[r²SCAN+rVV10//rev-vdW-DF2] the reaction Rh(acac)3(g) + 9 NH3(g) → Rh(s) + 9 HCN(g) + 6 CO(g) + 39/2 H2(g), acac: acetylacetonate (remark: this method missed its lab check, putting depositions too far uphill): reaction energy from total electronic energies = 32.05 eV, Gibbs free energy change at 200 °C for gaseous reactants and products each at 1 bar = 10.98 eV, Gibbs free energy change at 300 °C for gaseous reactants and products each at 1 bar = 7.60 eV, Gibbs free energy change at 400 °C for gaseous reactants and products each at 1 bar = 4.19 eV